First-principles data

When the Zr-Ir-Zn compound ZrIr₂Zn in P4/mmm, tetragonal ((110) biaxial strain, ε = +1.5%) is calculated with HSE12s, the calculated energy gap is 0.00 eV.
We ran PBEsol on Rb4AuI3 in Cmmm and found that its calculated energy gap is 3.34 eV.
When SnCl₃Br in Pmn2₁, orthorhombic is calculated with r²SCAN+D3(BJ), the calculated energy gap is 3.32 eV.
We ran HSEsol+SOC on CsRbAu₂Cl₂F₄ in Cm, monoclinic and found that its calculated energy gap is 2.90 eV.
We ran PBEsol on Hf2TiRh in P4/mmm (on the lattice of Hf2ZrRh) and found that its calculated energy gap is 0.00 eV.
We ran r²SCAN+D3(BJ) on ScAs₃Se₄Te₂ in Cm, monoclinic and found that its calculated energy gap is 0.57 eV.
When the chromium silicide CrSi₂ in P6₄22, hexagonal is calculated with LAK, the calculated energy gap is 0.74 eV. In experiments on it, the band gap is 0.3 eV (300 K).
When ordered Ge₀.₅Si₀.₅C in P-6m2, hexagonal is calculated with M11, the calculated energy gap is 6.48 eV.